DFT results

We ran r²SCAN+rVV10 on InCu2Sr2 (space group R-3m, No. 166) and found that its cell volume per atom is 30.2 Å3/atom.
When He in an interstitial position (He(i)) in Ru12La2P7 (space group P-6, No. 174) is calculated with r2SCAN (remark: in a cell of 42 atoms), the He–host binding energy for a single guest atom is -2.75 eV and the volume change on inserting one He atom is 5.4 Å³.